the reaction Mo(CH3)Cl3* + H* → MoCl3* + CH4* on Mo(110) was studied in rev-vdW-DF2 (remark: this method puts whole depositions too far uphill; a bond is so stretched that an adsorbate may be little more than its pieces), where its reaction energy for separately adsorbed reactants and products equals 1.02 eV.